{"formula": "SiMe3(OEt) adsorbed on bare Cu2O(111)", "case": "coverage 0.81 per nm², intact", "xc": "rev-vdW-DF2//r2SCAN+rVV10", "remark": "not checked against measurements", "electronic adsorption energy ΔE_ads, exothermic negative [eV]": -1.05}
{"formula": "AlI3 adsorbed on Al/Rh-terminated RhAl(110) precovered with 2.8 Me-amd per nm²", "case": "1.77 nm² cell, Me-amd: N,N'-dimethylacetamidinate", "xc": "optB88-vdW//rev-vdW-DF2", "remark": "the same calculation in rev-vdW-DF2 missed its lab check on clean surfaces; it may split as it lands", "adsorbate binding energy (negative = attractive) [eV]": -2.61}
{"formula": "Hf(NEtMe)4 adsorbed on hydroxylated bixbyite Y2O3(111), with 3.1 bridging OH per nm²", "case": "coverage 0.52 per nm², intact", "xc": "HSE06-D3//r2SCAN+rVV10", "remark": "not checked against measurements; at best metastable, as a reacted form is lower in r2SCAN+rVV10; a bond of the surface opens", "electronic adsorption energy ΔE_ads, exothermic negative [eV]": -2.53}
{"formula": "N,N'-diisopropylformamidine adsorbed on α-cristobalite SiO2(101) with 4.9 single silanols per nm²", "case": "coverage 0.61 per nm², intact", "xc": "RPBE-D3//r2SCAN+rVV10", "remark": "the same calculation in r2SCAN+rVV10 missed its lab check", "electronic adsorption energy ΔE_ads, exothermic negative [eV]": -1.13}
{"formula": "COF2 adsorbed on hydroxylated α-Al2O3(0001), with 15.3 bridging OH per nm²", "case": "coverage 0.73 per nm², intact", "xc": "RPBE-D3//r2SCAN+rVV10", "remark": "not checked against measurements", "electronic adsorption energy ΔE_ads, exothermic negative [eV]": -0.42}
{"formula": "ClF3 adsorbed at the bare (-111) face of monoclinic ZrO2", "case": "coverage 0.75 per nm², intact", "xc": "r2SCAN+rVV10", "remark": "not checked against measurements; at best metastable, as a reacted form is lower in r2SCAN+rVV10", "electronic adsorption energy ΔE_ads, exothermic negative [eV]": -1.86}
{"formula": "AlEt3 adsorbed on bare NiAl(110)", "case": "coverage 1.08 per nm², intact", "xc": "rev-vdW-DF2", "remark": "the same calculation in r2SCAN+rVV10 missed its lab check; counts from the monomer, though the vapour can be largely dimers", "electronic adsorption energy ΔE_ads, exothermic negative [eV]": -1.19}
{"formula": "atomic H adsorbed on GaAs(110), with one OH on each top Ga and one H on each top As", "case": "coverage 0.74 per nm²", "xc": "rev-vdW-DF2//r2SCAN+rVV10", "remark": "not checked against measurements; the surface is metastable, as it has a lower form; at best metastable, as a reacted form is lower in r2SCAN+rVV10; a bond of the surface opens", "electronic adsorption energy ΔE_ads, exothermic negative [eV]": -0.90, "E_ad referenced to 0.5 H2 [eV]": 1.53}
{"formula": "Me2NH/Ru(0001) (clean surface)", "case": "coverage 0.99 per nm², intact", "xc": "r2SCAN+rVV10", "remark": "this method missed its lab check", "electronic adsorption energy ΔE_ads, exothermic negative [eV]": -1.60}
{"formula": "CO2(ads) on bare β-phase Ga2O3(010)", "case": "coverage 0.73 per nm², intact", "xc": "HSE06-D3//r2SCAN+rVV10", "remark": "the surface is metastable, as it has a lower form", "electronic adsorption energy ΔE_ads, exothermic negative [eV]": -1.67}
{"formula": "adsorbed Al(C5H7O2)I2 on the mixed Al–Co-terminated (110) facet of CoAl", "case": "acac: acetylacetonate", "xc": "rev-vdW-DF2", "remark": "this method missed its lab check; an adsorbate has partly split; some starts fell apart, so it may be short-lived", "adsorbate binding energy (negative = attractive) [eV]": -3.38, "energy of formation from Al(s), CH4(g), H2O(g), HI(g) and H2(g) [eV]": -1.97}
{"formula": "NF3 adsorbed on Si(100)-(2×1), with one OH and one H on each dimer, and every OH on the same side of the row", "case": "coverage 0.85 per nm², intact", "xc": "HSE06-D3//r2SCAN+rVV10", "remark": "not checked against measurements; at best metastable, as a reacted form is lower in r2SCAN+rVV10", "electronic adsorption energy ΔE_ads, exothermic negative [eV]": -0.11}
{"formula": "CF on the hydroxylated (-111) facet of monoclinic-phase HfO2 bearing both terminal (2.3 nm⁻²) and bridging (2.3 nm⁻²) OH", "case": "coverage 0.76 per nm², intact", "xc": "RPBE-D3//r2SCAN+rVV10", "remark": "not checked against measurements; at best metastable, as a reacted form is lower in r2SCAN+rVV10", "electronic adsorption energy ΔE_ads, exothermic negative [eV]": -1.95}
{"formula": "Rh(C2H4)2(acac) adsorbed on Rh(111) precovered with 23.5 B per nm²", "case": "1.57 nm² cell, acac: acetylacetonate", "xc": "optB88-vdW//rev-vdW-DF2", "remark": "the same calculation in rev-vdW-DF2 missed its lab check on clean surfaces; an adsorbed state may be short-lived; the layer has a lower arrangement that the search missed; the search may have missed a lower arrangement of the layer", "adsorbate binding energy (negative = attractive) [eV]": -2.10}
{"formula": "Zr(NMe2)4 adsorbed on bare Si0.5Ge0.5(100), with buckled dimers (p(2×2))", "case": "coverage 0.82 per nm², intact", "xc": "rev-vdW-DF2//r2SCAN+rVV10", "remark": "the same calculation in r2SCAN+rVV10 missed its lab check; one random arrangement of the alloy", "electronic adsorption energy ΔE_ads, exothermic negative [eV]": -3.59}
{"formula": "HBr adsorption complex on clean Cu(111)", "case": "coverage 1.14 per nm², intact", "xc": "vdW-DF2", "remark": "the same calculation in r2SCAN+rVV10 missed its lab check; at best metastable, as a reacted form is lower in r2SCAN+rVV10", "electronic adsorption energy ΔE_ads, exothermic negative [eV]": -0.20}